First-principles data

Q: What does r²SCAN give for scheelite-type NaTcO4 in I41/a?
A: The electronic permittivity by r2SCAN is 3.07.

Task: estimate the phonons at Γ and the response to a field (r2SCAN+rVV10) result for CdGaSbTe in Pca21, no. 29 (temperature: 600, bands: hse06, carriers: holes, doping: 19).
Answer: static permittivity, as AMSET was given it 12.6 and polar phonon's effective energy 22 meV

Task: estimate the r²SCAN result for LiPt7 in Fm-3m.
Answer: width of the hyperbolic range of photon energy 0.00 eV, chroma C* 6, lightness L* 91, redness a* -1, yellowness b* 6 and least plasma energy over polarisations 7.03 eV

Q: What does r2SCAN+rVV10 give for RbLiBeTe2 in I-4m2?
A: The shear modulus is 17 GPa and the Young's modulus is 43 GPa.